Computed values

Q: What does TASK give for C_i near the a-HfO$_2$/a-InGaZn$_4$O$_7$ interface (0.4 Å deep in a-HfO$_2$ from interface 2, 3 O bonded in charge state +4, 2 O + 1 Zn bonded in charge state +2) (remark: one site in one model; a metastable level in HSE06; not converged with the cell's size; the same calculation in HSE06 missed its lab check)?
A: The Fermi level above the amorphous InGaZn$_4$O$_7$ VBM at which charge states +3 and +2 have equal formation energy is 1.07 eV.